First-principles data

formula, symmetry, system, method, d_NN(C–As) at q = +1 [angstrom], d_NN(C–As) at q = 0 [angstrom], d_NN(C–Al) at q = -1 [angstrom]
tetragonal Al2SbAs, P-4m2, "C at an interstitial site, alloy with an ordered atomic arrangement", r2SCAN+rVV10, 1.83, 1.84, 1.91